Formula & Space group & Method & Result \\
\hline
monoclinic Rb$_2$Fe$_2$Cl$_7$ & C2/m, no. 12 & r²SCAN+U+rVV10 & effective hole mass parallel to a 18 m_e \\
monoclinic TlMnCr$_2$O$_8$ & C2/m, no. 12 & r²SCAN+U & hole effective mass at 6° from the normal to the bc plane 5.6 m_e; hole mass along the b-axis 15 m_e; m$_h$ at 6° to [001] 36 m_e \\
triclinic C$_4$N$_5$S$_3$ & P$\bar{1}$, no. 2 & r²SCAN+rVV10 & hole effective mass at 4° from [110] 2.2 m_e; hole effective mass at 27° from [1$\bar{1}$1] 11 m_e; hole effective mass at 9° from [10$\bar{1}$] 18 m_e \\
CeZnSbN & P4/nmm & DFT-r2SCAN & hole eff. mass (ab plane) 0.42 m_e; hole mass parallel to the c-axis 1.2 m_e \\
triclinic C$_{20}$H$_{20}$N$_4$ & P$\bar{1}$, no. 2 & r²SCAN+rVV10 & hole effective mass at 16° from [1$\bar{1}$0] 13 m_e; m$_h$ at 18° to [001] 17 m_e \\
tetragonal Rb$_2$HgPdCl$_6$ & I4/mmm, no. 139 & r²SCAN+rVV10 & hole eff. mass (ab plane) 1.7 m_e; hole mass parallel to the c-axis 0.52 m_e \\
tetragonal Pb$_4$Zr$_3$TiO$_{12}$ & I4mm, no. 107 & DFT-r2SCAN & hole eff. mass (ab plane) 0.53 m_e; hole mass parallel to the c-axis 1.2 m_e \\
monoclinic Na$_2$PdF$_5$ & C2/m, no. 12 & DFT-r2SCAN & hole mass along the b-axis 0.20 m_e; hole mass parallel to the c-axis 26 m_e \\
monoclinic Sr$_2$N$_2$Cl & C2/c, no. 15 & DFT-r2SCAN & hole mass along the b-axis 1.9 m_e; hole effective mass at 7° from the normal to the bc plane 6.7 m_e; m$_h$ at 7° to [001] 13 m_e \\
trigonal AlWReO$_8$ & P3m1, no. 156 & r²SCAN+rVV10 & hole eff. mass (ab plane) 4.7 m_e; hole mass parallel to the c-axis 6.2 m_e \\
monoclinic CdSiAsP & Cc, no. 9 & DFT-r2SCAN & hole effective mass at 20° from the normal to the bc plane 0.17 m_e; hole mass along the b-axis 0.53 m_e; m$_h$ at 20° to [001] 0.75 m_e \\
monoclinic CsAc(CO$_3$)$_2$ & C2/c, no. 15 & DFT-r2SCAN & m$_h$ at 2° to [001] 4.0 m_e; hole effective mass at 2° from the normal to the bc plane 24 m_e; hole mass along the b-axis 27 m_e \\
monoclinic BaV$_2$MoO$_8$ & C2/m, no. 12 & r²SCAN+U & hole mass along the b-axis 2.0 m_e; m$_h$* (3° from a) 7.7 m_e \\
monoclinic C$_{15}$H$_{10}$CdO$_6$ & P2/c, no. 13 & r²SCAN+rVV10 & hole mass parallel to the c-axis 1.7 m_e; hole mass along the b-axis 1.8 m_e \\
monoclinic CmTaO$_4$ & P2/c, no. 13 & DFT-r2SCAN & hole mass parallel to the c-axis 8.8 m_e; hole mass along the b-axis 18 m_e; m$_h$* normal to the bc plane 23 m_e \\
monoclinic Na$_4$CoTeO$_6$ & P2/c, no. 13 & r²SCAN+U & hole effective mass at 11° from [101] 8.5 m_e; hole effective mass at 9° from [10$\bar{1}$] 27 m_e; hole mass along the b-axis 28 m_e \\
rhombohedral Li$_3$Cr$_3$SiO$_8$ & R$\bar{3}$m, no. 166 & r²SCAN+U & hole eff. mass (ab plane) 4.1 m_e; hole mass parallel to the c-axis 8.5 m_e \\
orthorhombic LiNdP$_4$N$_8$ & Pnma, no. 62 & DFT-r2SCAN & hole mass along the b-axis 2.5 m_e; effective hole mass parallel to a 4.1 m_e; hole mass parallel to the c-axis 8.2 m_e \\
orthorhombic RbBaZnF$_6$ & Imma, no. 74 & DFT-r2SCAN & hole mass along the b-axis 1.9 m_e \\
rhombohedral Bi$_2$MgHfO$_6$ & R3, no. 146 & DFT-r2SCAN & hole eff. mass (ab plane) 2.3 m_e; hole mass parallel to the c-axis 11 m_e \\
monoclinic LaTi(PO$_4$)$_2$ & C2, no. 5 & r²SCAN+U & hole mass parallel to the c-axis 10 m_e \\
orthorhombic C$_4$H$_4$Mo$_2$N$_2$O$_6$ & Pbca, no. 61 & r²SCAN+rVV10 & hole mass parallel to the c-axis 0.78 m_e; effective hole mass parallel to a 1.3 m_e \\
trigonal BaAg$_2$(CO$_3$)$_2$ & P$\bar{3}$, no. 147 & r²SCAN+rVV10 & hole eff. mass (ab plane) 3.6 m_e; hole mass parallel to the c-axis 30 m_e \\
monoclinic C$_6$H$_8$N$_2$O$_2$ & P2$_1$/c, no. 14 & r²SCAN+rVV10 & m$_h$* (2° from a) 1.4 m_e; hole mass along the b-axis 12 m_e; m* of holes at 2° from the normal to (001) 14 m_e \\